Al(C2H5)3Cl* + TaCl4* -> Al(C2H5)2Cl* + Ta(C2H5)Cl4* on Al-terminated Al3Ta (110) / harmonic transition-state theory on r²SCAN+rVV10//rev-vdW-DF2 (remark: the same calculation in rev-vdW-DF2 missed its lab check on barriers; the program warned about an electronic state; the surface itself rearranges) / log10 of the forward rate coefficient in s⁻¹ per surface site at 200 °C, for unit coverages of the reactants: -7.9 / log10 of the forward rate coefficient in s⁻¹ per surface site at 300 °C, for unit coverages of the reactants: -4.6 / log10 of the forward rate coefficient in s⁻¹ per surface site at 400 °C, for unit coverages of the reactants: -2.2
tantalum hemicarbide in P-3m1, one H atom captured by the C monovacancy, C vacancy creation plus H insertion beside 6 Ta, chemical potentials set by H2 gas and pure carbon / PBEsol on rescaled r²SCAN geometries (remark: not checked against measurements) / solution energy without ZPE correction: 2.60 eV / E_sol incl. r2SCAN ZPE: 2.59 eV
splitting of the silicon model compound Si(SiH3)(OH)F-SiH3 at the Si-Si bond by the HF2⁻ anion in water, associative attack at 1 molar etchant, with 3 more water molecules included explicitly / PBE0-D3(BJ)/SMD//B3LYP-D4 (remark: this method missed its lab check) / Gibbs free energy change from the separated reactants to the product complex at 25 °C: -102.2 kJ mol⁻¹
amorphous InGaZnO4 of low density (5.24 g/cm³), O atom (bonded to 3 In and 1 Zn; 3.42 Å from the defect) at an O vacancy holding one H (charge -1; as H on metal; the missing O was bonded to 1 In, 1 Ga and 1 Zn; nearest metals Ga at 1.7 Å, Zn at 1.9 Å, Zn at 2.9 Å, In at 3.2 Å and In at 3.6 Å) / LAK on r²SCAN geometries (remark: such values missed their lab check; a learned potential made the glass; it may ionize in a larger cell; metals trap two of the electrons, and in HSE06 such forms are almost never as stable as charge +1) / ¹⁷O quadrupolar coupling constant C_Q: 3.57 MHz